formula & space group & case & method & remark & result \\
\hline
otherwise H-covered 4H-SiC(0001) & - & reaction C3H8(g) → CH(CH3)2* + H* (dissociative adsorption) at two neighbouring top atoms (bare Si and bare Si), 0.98 nm² cell & r2SCAN+rVV10 & this method missed its lab check on barriers; a higher saddle may lie on the way; a spin crossing wasn't calculated; its electronic state is in doubt & transition-state energy relative to the separated reactants 0.60 eV \\
SiF3I/IrSi(011), Si-terminated, axes b < a < c & - & - & detailed balance with unit sticking on optB88-vdW//rev-vdW-DF2 & the same calculation in rev-vdW-DF2 missed its lab check on binding energies & log10 k_des (s⁻¹) at 200 °C 11.4; log10 k_des (s⁻¹) at 300 °C 12.1; log10 k_des (s⁻¹) at 400 °C 12.6 \\
orthorhombic Ba3Li4Sb4 & Immm & r²SCAN geometry, a < b < c setting & r2SCAN + Boltzmann transport with a constant relaxation time & this method missed its lab check on Hall coefficients for a constant mean free path; without dispersion, so weakly bound layers or chains may lie too far apart; its Fermi surface is small, so slight doping could change this greatly; it has a gap, or nearly one, in some functional, so may be no metal; a component's sign depends on the scattering that is assumed; so anisotropic that a polycrystal's value can lie far from the mean; numerically unsure, as it hardly conducts in one direction & normal Hall coefficient at 295 K (low field along a, negative for n-type conduction) 589 ×10⁻¹⁰ m³/C; weak-field ordinary Hall coefficient at 295 K with the magnetic field along the b axis 1030 ×10⁻¹⁰ m³/C; ordinary Hall coefficient R0 in the low-field limit (T = 295 K, H ∥ c, negative for electrons) 211 ×10⁻¹⁰ m³/C; orientation-averaged normal Hall coefficient at 295 K (low field, negative for n-type conduction) 609 ×10⁻¹⁰ m³/C \\
gas-phase dissociation TiCp(NMe2) → Ti(NMe2) + Cp & - & - & ωB97M-V//ωB97X-D3(BJ) & not checked against measurements; a ground state's spin is unsure & bond strength (BDE, 0 K) 4.37 eV \\